Computed values

At the DFT (PBEsol) level, Ti randomly substituted for Zr in ZrN (Fm-3m, cubic) (concentration 6% on the zirconium sublattice, 2.9 per 100 sites overall) shows a typical nearest-neighbour Ti–Ti separation of 4.84 angstrom, a typical separation of Ti from its nearest Zr neighbour of 3.17 angstrom, a typical separation of Ti from its nearest N neighbour of 2.20 angstrom, a typical nearest-neighbour Zr–Zr separation of 3.19 angstrom, a typical separation of Zr from its nearest N neighbour of 2.26 angstrom and a typical nearest-neighbour N–N separation of 3.19 angstrom.